## Ni3Pt2B2(001) surface (space group C2/m, No. 12)
RPBE results
ΔE_H (RPBE): -0.44 eV